Computed values

DFT (r2SCAN) gives MgZn2-type CaCd2 a flat-surface solar absorptance of 28 %, a negative of the ratio of the real to the imaginary part of the permittivity at 250 nm of 0.67, a reflectivity at 250 nm of 49 % and a daylight transmittance at a film thickness of 10 nm of 30 %. DFT (r2SCAN) gives BaPd2InSn [P4/nmm] a flat-surface solar absorptance of 35 %, a negative of the ratio of the real to the imaginary part of the permittivity at 532 nm of 1.06, a reflectivity at 532 nm of 63 % and a daylight transmittance at a film thickness of 10 nm of 45 %. r2SCAN+rVV10 gives B2 thorium monotelluride a flat-surface solar absorptance of 50 %, a negative of the ratio of the real to the imaginary part of the permittivity at 532 nm of 0.00, a reflectivity at 532 nm of 36 % and a daylight transmittance at a film thickness of 10 nm of 45 %. DFT (r2SCAN) gives cubic CaMgIn6 [Fm-3m, No. 225] a flat-surface solar absorptance of 13 %, a negative of the ratio of the real to the imaginary part of the permittivity at 633 nm of 2.54, a reflectivity at 633 nm of 89 %, a daylight transmittance at a film thickness of 10 nm of 20 % and a reflectivity difference ΔR between polarisations at λ = 633 nm of 0 points. DFT (r2SCAN) predicts that tetragonal MgPd4Al2Si [P4/mmm, No. 123] has a flat-surface solar absorptance of 29 %, a negative of the ratio of the real to the imaginary part of the permittivity at 800 nm of 5.32, a reflectivity at 800 nm of 92 %, a daylight transmittance at a film thickness of 10 nm of 60 % and a reflectivity difference ΔR between polarisations at λ = 800 nm of 5 points. DFT (r2SCAN) predicts that hexagonal HfMo2 [P63/mmc, No. 194] has a flat-surface solar absorptance of 36 %, a negative of the ratio of the real to the imaginary part of the permittivity at 450 nm of 0.07, a reflectivity at 450 nm of 58 % and a reflectivity difference ΔR between polarisations at λ = 450 nm of 0 points. DFT (r2SCAN) gives CsCl-type ruthenium aluminide a flat-surface solar absorptance of 30 %, a negative of the ratio of the real to the imaginary part of the permittivity at 800 nm of 6.68, a reflectivity at 800 nm of 93 % and a daylight transmittance at a film thickness of 10 nm of 67 %. DFT (r2SCAN) predicts that tetragonal LuNiP [I41md, No. 109] has a flat-surface solar absorptance of 50 %, a negative of the ratio of the real to the imaginary part of the permittivity at 633 nm of 0.14 and a reflectivity at 633 nm of 52 %. DFT (r2SCAN) gives cubic germanium antimonide [Fm-3m, No. 225] a flat-surface solar absorptance of 9 %, a negative of the ratio of the real to the imaginary part of the permittivity at 532 nm of 3.48, a reflectivity at 532 nm of 91 %, a daylight transmittance at a film thickness of 10 nm of 15 % and a reflectivity difference ΔR between polarisations at λ = 532 nm of 0 points. DFT (r2SCAN) predicts that hexagonal Sr2MgZn3 [P-6m2, No. 187] has a flat-surface solar absorptance of 28 %, a negative of the ratio of the real to the imaginary part of the permittivity at 555 nm of 1.22, a reflectivity at 555 nm of 68 %, a daylight transmittance at a film thickness of 10 nm of 51 %, a reflectivity difference ΔR between polarisations at λ = 555 nm of 41 points and an intermediate-to-maximum principal plasma frequency ratio of 1. r2SCAN+rVV10 predicts that orthorhombic CaAuZn [Pnma, No. 62] has a flat-surface solar absorptance of 32 %, a negative of the ratio of the real to the imaginary part of the permittivity at 633 nm of 0.22, a reflectivity at 633 nm of 53 %, a daylight transmittance at a film thickness of 10 nm of 27 % and a reflectivity difference ΔR between polarisations at λ = 633 nm of 7 points. DFT (r2SCAN) predicts that AlB2-type tungsten diboride [P6/mmm, No. 191] has a flat-surface solar absorptance of 20 %, a negative of the ratio of the real to the imaginary part of the permittivity at 450 nm of 1.73, a reflectivity at 450 nm of 82 % and a reflectivity difference ΔR between polarisations at λ = 450 nm of 8 points. DFT (r2SCAN) predicts that orthorhombic VCoB3 [Cmcm, No. 63] has a flat-surface solar absorptance of 43 %, a negative of the ratio of the real to the imaginary part of the permittivity at 450 nm of 0.02, a reflectivity at 450 nm of 53 % and a reflectivity difference ΔR between polarisations at λ = 450 nm of 7 points. DFT (r2SCAN) predicts that Sc2Ir5P2 [P4/mmm] has a flat-surface solar absorptance of 45 %, a negative of the ratio of the real to the imaginary part of the permittivity at 450 nm of 0.00, a reflectivity at 450 nm of 53 % and a reflectivity difference ΔR between polarisations at λ = 450 nm of 2 points. DFT (r2SCAN) predicts that YThSbTe [P4/mmm] has a flat-surface solar absorptance of 54 %, a negative of the ratio of the real to the imaginary part of the permittivity at 800 nm of 0.36, a reflectivity at 800 nm of 41 % and a daylight transmittance at a film thickness of 10 nm of 61 %. DFT (r2SCAN) gives tetragonal indium bismuthide [P4/nmm, No. 129] a flat-surface solar absorptance of 27 %, a negative of the ratio of the real to the imaginary part of the permittivity at 1550 nm of 0.00, a reflectivity at 1550 nm of 66 %, a reflectivity difference ΔR between polarisations at λ = 1550 nm of 5 points and an intermediate-to-maximum principal plasma frequency ratio of 1. DFT (r2SCAN) gives tetragonal Ca2Mg2Pd [I4/mmm, No. 139] a flat-surface solar absorptance of 25 %, a negative of the ratio of the real to the imaginary part of the permittivity at 532 nm of 1.28, a reflectivity at 532 nm of 72 %, a daylight transmittance at a film thickness of 10 nm of 37 % and a reflectivity difference ΔR between polarisations at λ = 532 nm of 4 points. r2SCAN+rVV10 gives BaCo2P2 [I4/mmm] a flat-surface solar absorptance of 51 %, a negative of the ratio of the real to the imaginary part of the permittivity at 633 nm of 0.00, a reflectivity at 633 nm of 41 %, a daylight transmittance at a film thickness of 10 nm of 42 %, a reflectivity difference ΔR between polarisations at λ = 633 nm of 6 points and an intermediate-to-maximum principal plasma frequency ratio of 1. DFT (r2SCAN) predicts that cubic LuYPtAg [F-43m, No. 216] has a flat-surface solar absorptance of 36 %, a negative of the ratio of the real to the imaginary part of the permittivity at 633 nm of 1.55, a reflectivity at 633 nm of 67 % and a daylight transmittance at a film thickness of 10 nm of 64 %. DFT (r2SCAN) predicts that fluorite-type nickel disilicide has a flat-surface solar absorptance of 47 %, a negative of the ratio of the real to the imaginary part of the permittivity at 633 nm of 0.00, a reflectivity at 633 nm of 40 %, a reflectivity difference ΔR between polarisations at λ = 633 nm of 0 points and an intermediate-to-maximum principal plasma frequency ratio of 1. DFT (r2SCAN) gives orthorhombic Sr2Ru2Ge [Immm, No. 71] a flat-surface solar absorptance of 45 %, a negative of the ratio of the real to the imaginary part of the permittivity at 633 nm of 0.22, a reflectivity at 633 nm of 56 %, a daylight transmittance at a film thickness of 10 nm of 37 %, a reflectivity difference ΔR between polarisations at λ = 633 nm of 29 points and an avg. imaginary dielectric constant from band-to-band transitions (800–2500 nm) of 26.3. DFT (r2SCAN) gives tetragonal ScIrSn4 [I4/mcm, No. 140] a flat-surface solar absorptance of 44 %, a negative of the ratio of the real to the imaginary part of the permittivity at 633 nm of 0.00, a reflectivity at 633 nm of 54 %, a daylight transmittance at a film thickness of 10 nm of 21 %, a reflectivity difference ΔR between polarisations at λ = 633 nm of 5 points and an avg. imaginary dielectric constant from band-to-band transitions (800–2500 nm) of 30.4. DFT (r2SCAN) predicts that trigonal Mg5Ti2Si2C [P-3m1, No. 164] has a flat-surface solar absorptance of 28 %, a negative of the ratio of the real to the imaginary part of the permittivity at 633 nm of 0.62, a reflectivity at 633 nm of 70 %, a daylight transmittance at a film thickness of 10 nm of 18 % and a reflectivity difference ΔR between polarisations at λ = 633 nm of 1 points. DFT (r2SCAN) gives Ca5Zn4Ga [P4/mmm] a flat-surface solar absorptance of 30 %, a negative of the ratio of the real to the imaginary part of the permittivity at 800 nm of 1.62, a reflectivity at 800 nm of 76 %, a daylight transmittance at a film thickness of 10 nm of 37 %, a reflectivity difference ΔR between polarisations at λ = 800 nm of 7 points and an intermediate-to-maximum principal plasma frequency ratio of 1.